First-principles data

## RbLiBr2 (P4/nmm)
PET-OMat-S (machine-learned potential) results
ΔHf: -1.76 eV per atom

## MgLa₂HfO₆ (R3̄)
r2SCAN results
ΔHf: -3.62 eV per atom

## ZrSn3S7Se (Pm)
LDA results
remark: doubtful: it includes the strain energy of another functional's geometry
ΔHf: -0.72 eV per atom

## BaIrPdIn₂ (P4/nmm)
r2SCAN results
ΔHf: -0.51 eV per atom

## KLiPdCl₆ (P312)
r2SCAN results
ΔHf: -1.28 eV per atom

## KAcCl4 (Fd-3m)
PBEsol results
ΔHf: -2.33 eV per atom

## CuC₄N₃ (Ima2)
rev-vdW-DF2 results
ΔHf: 0.38 eV per atom

## MnTe₂ (P3̄m1), 2D slab, 1-layer-thick film
r2SCAN+rVV10 results
ΔHf: -0.32 eV per atom

## Sc4Sb3S (Cmmm)
LAK results
remark: doubtful: it includes the strain energy of another functional's geometry
ΔHf: -1.13 eV per atom

## Ni₂Zn₂Ge (P3̄m1)
HSE06 results
remark: doubtful: it includes the strain energy of another functional's geometry
ΔHf: -0.24 eV per atom

## Sn₃Pb (I4̄2d)
PBEsol+SOC results
ΔHf: 0.02 eV per atom

## LaCoBC (Cc)
HSE06 results
remark: doubtful: it includes the strain energy of another functional's geometry
ΔHf: -0.14 eV per atom

## Cu₃Au₅In (Imm2)
HSE06 results
ΔHf: -0.09 eV per atom

## Be2Zr (P6/mmm)
PET-OMAD-S (machine-learned potential) results
ΔHf: -0.16 eV per atom

## Ta₂Mo₄BC₃ (Amm2)
rev-vdW-DF2 results
remark: doubtful: it includes the strain energy of another functional's geometry
ΔHf: 0.00 eV per atom

## Sr₂ZnSb₂ (Cmc2₁)
LDA results
remark: doubtful: it includes the strain energy of another functional's geometry
ΔHf: -0.85 eV per atom

## CaIr2SiGe (P4/nmm)
r2SCAN+D3(BJ)-ATM results
ΔHf: -0.86 eV per atom

## Cd₂Ge₂PSb₃ (C2)
PET-OMAD-S (machine-learned potential) results
ΔHf: 0.04 eV per atom

## Hf2TiTe6 (R-3), sheet, 1 layer
rVV10 results
ΔHf: -0.59 eV per atom

## CoNiB₂ (C2/m)
LAK results
remark: doubtful: it includes the strain energy of another functional's geometry
ΔHf: -0.13 eV per atom

## CdZn3S4 (Pmn21)
PBEsol results
ΔHf: -0.76 eV per atom

## W₃S₅Te (Cm)
MS0 results
remark: doubtful: it includes the strain energy of another functional's geometry
ΔHf: -0.63 eV per atom

## Co₃RhSb₈ (P1)
PET-OMat-S (machine-learned potential) results
ΔHf: -0.23 eV per atom

## Au₄Ag₅In (C2/m)
WC results
remark: doubtful: it includes the strain energy of another functional's geometry
ΔHf: -0.08 eV per atom

## Ir₂Rh₇ (P3̄1m)
r2SCAN+SOC results
remark: doubtful: it includes the strain energy of another functional's geometry
ΔHf: -0.02 eV per atom

## Zr2TiNi (P4mm)
PBEsol results
ΔHf: -0.19 eV per atom

## CoAuCuSn₃ (P3̄m1)
PET-OMat-S (machine-learned potential) results
ΔHf: -0.09 eV per atom

## Sr4CaCdP2Bi2 (P4/mmm)
PBEsol results
ΔHf: -0.82 eV per atom

## BaMgAsF (P4/nmm)
HSE06 results
ΔHf: -2.23 eV per atom

## FeCo₃Ni₁₂ (Amm2)
r2SCAN results
ΔHf: -0.03 eV per atom

## Ta₄CoIr₅Al₆ (I4̄2m)
PET-OMat-S (machine-learned potential) results
ΔHf: -0.47 eV per atom

## Ru₄Ir₅Co₃ (P3m1)
SCAN+rVV10 results
remark: doubtful: it includes the strain energy of another functional's geometry
ΔHf: 0.08 eV per atom